Computed values

- GaAl7N8 (Cm), interstitial oxygen, chemically ordered alloy: DFT-HSE06 (remark: a lower state may be missing; this method missed its lab check on levels) zero-phonon line for electron capture in charge state +1 4.18 eV, relaxation energy E_rel (electron capture, initial charge +1) 1.33 eV, avg. phonon energy (e⁻ capture at q = +1) 80 meV, classical energy barrier to non-radiative electron capture by the defect in charge state +1 1.53 eV, emission peak energy for radiative electron capture in charge state +1 2.85 eV, emission FWHM at room temperature for electron capture in charge state +1 0.80 eV
- MgO (Fm-3m), Cu on Mg's site, in its lowest form at each charge: DFT-HSE06 (remark: the supercell may bias an open shell's anisotropy; not checked against measurements) ε(0/-1) − E_VBM at ΔV/V = -1.5% (hydrostatic) 3.871 eV, ε(0/-1) − E_VBM at ΔV/V = +1.5% (hydrostatic) 3.737 eV, (0/-1) transition level above the valence band maximum under -2% biaxial (001) in-plane strain, for the lowest-energy orientation 3.990 eV, (0/-1) transition level above the valence band maximum under +2% biaxial (001) in-plane strain, for the lowest-energy orientation 3.728 eV, (0/-1) charge transition level above the VBM at -1% strain under uniaxial stress along [110], most favorable defect orientation 3.828 eV, (0/-1) charge transition level above the VBM at +1% strain under uniaxial stress along [110], most favorable defect orientation 3.750 eV
- gaseous Ta(NH2), name: amidotantalum: ωB97M-V//ωB97X-D3(BJ) (remark: the singlet is spin-contaminated, so the true gap is probably about twice this) electronic energy difference (singlet minus triplet) 0.32 eV
- beta-silicon nitride, defect pair of a carbon dopant on a silicon site and a magnesium dopant on a silicon site, charge -2, C1 symmetry, local vibrational mode: the highest of 3 found about its light atoms, mainly a stretch of N-C: RPBE at r²SCAN's lattice (remark: further local modes may be missing) vibrational frequency in the harmonic approximation 1420 cm⁻¹
- amorphous Al2O3 with 7.2 OH per nm², O atom (bonded to H and C, and to Al of the surface) of intact adsorbed EtOH, coverage 0.90 per nm²: r²SCAN ΔSCF on r²SCAN+rVV10 geometries (remark: one small patch, and a learned potential made the glass; the surface is metastable, as it has a lower form) oxygen 1s ionisation energy referred to the adsorbate-free surface's vacuum level after calibration against a single measured line 539.71 eV, O 1s core-level shift with respect to the substrate line 3.68 eV, O 1s XPS shift due to initial-state effects, measured from the substrate's own peak 2.75 eV, screening component of the substrate-referenced oxygen 1s binding-energy shift 0.93 eV
- ruthenium metal (P63/mmc), under equibiaxial tensile strain in the (10-10) plane, relaxed along the normal: DFT-r2SCAN average in-plane true stress at 0.8% biaxial strain 5.45 GPa, average in-plane true stress at 2% biaxial strain 12.9 GPa, average in-plane true stress at 4% biaxial strain 23.4 GPa
- Si(110) with a single hydrogen atom chemisorbed on each first-layer silicon atom, etch step (*Si)(*SiH)SiF2 + HCl(g) → (*Si)SiClF2 + *SiH2 (HCl breaking the Si-Si chain bond; once the site has reacted with 1 HF), periodic slab with a lateral area of 1.25 nm²: rev-vdW-DF2//r²SCAN+rVV10 (remark: not checked against measurements) pre-reaction adsorption energy (negative = favorable) -0.20 eV, relative energy of the product (separated reactants = 0) -0.02 eV, ΔEr for the best of the sites examined (separated reactants to product) -0.13 eV
- Si-N bond scission by aqueous H3PO4 in Si(NH2)2F-NHSiH3 (a model cluster for Si3N4), associative attack at 1 molar etchant, with 3 more water molecules included explicitly: ωB97M-V/C-PCM//B3LYP-D4 (remark: this method missed its lab check; the change with temperature is unreliable; probably overstates the barrier, as another protonated group would leave first; ωB97M-V's Si-N barriers are far below those from measured etch rates) decadic logarithm of the Eyring–Polanyi rate per bond in s⁻¹ at 80 °C with etchant at 1 mol dm⁻³ 8.1, decadic logarithm of the Eyring–Polanyi rate per bond in s⁻¹ at 160 °C with etchant at 1 mol dm⁻³ 7.9